Compound, Space group, Case, Method, Remark, Specific surface energy [J/m^2]
NbTi2C3 (niobium titanium carbide), "P-3m1, #164", "(10-10) surface plane, 10.7 Å thick film", HSE12, doubtful: it includes the strain energy of another functional's geometry, 3.98
Pb2CdSnTe4 (lead cadmium tin telluride), "R3m, #160", "(11-20) surface plane, 11.2 Å thick film", PBEsol, -, 0.37
BaFe2Se4 (barium iron selenide), "I4/m, #87", "(101) surface plane, 8.6 Å thick film", r2SCAN, not the ground state; doubtful, 0.68
ReO3 (rhenium trioxide), "P6/mmm, #191", "(10-10) surface plane, 15.4 Å thick film", HSE06, doubtful: it includes the strain energy of another functional's geometry, 1.10
TlCdBr3, Pnma, "(001) surface, 22.8 Å film", PET-OMAD-S (machine-learned potential), -, 0.10
HfZrAg intermetallic, "P4/nmm, #129", "(100) surface plane, 4.6 Å thick film", MACE-MPA-0 (machine-learned potential), -, 1.54
KTiPSe5(001) surface, "C2/m, #12", 13.1 Å thick film, HSE06, -, 0.04
RuCo2Al3 intermetallic, "P4/mmm, #123", "(110) surface plane, 6.1 Å thick film", MACE-MPA-0 (machine-learned potential), -, 2.08